Compound; Space group; Case; Method; Result
ordered Ni2Ge0.75Si0.25; Pmm2, #25; -; r2SCAN; "lattice constant a 3.956 Å; lattice constant b 5.011 Å; lattice constant c 6.843 Å; density 8.759 g/cm³; mean distance to the nearest neighbour 2.342 Å"
ordered W0.5Mo0.5O3; P2_1, #4; +2.4% equibiaxial strain in (001); WC; computed band gap 1.1 eV